First-principles data

homogeneous gas-phase protolytic reaction between SnCl₄ and HCOOH producing Sn(HCOO)Cl₃ and HCl; ωB97X-D3(BJ); reacting Sn-Cl bond length in reactant 1: 2.28 Å; Mayer bond order of the first reactant's reacting tin–chlorine bond: 1.04; Hirshfeld charge of Sn in the first reactant: 0.56 e; length of the reacting H–O bond in the second reactant: 0.97 Å; MBO of the reacting H–O bond in reactant 2: 0.95
gaseous SnCl2(NMe2), name: dichloro(dimethylamido)tin; ωB97X-D3(BJ); Sn–Cl interatomic distance (central atom to ligand): 2.399 Å; distance between the tin and nitrogen atoms: 2.313 Å; angle Cl-Sn-Cl: 98 degrees; smallest angle between Sn–Cl and Sn–N bonds at the same Sn atom: 86 degrees; maximum Cl–Sn–N valence angle: 87 degrees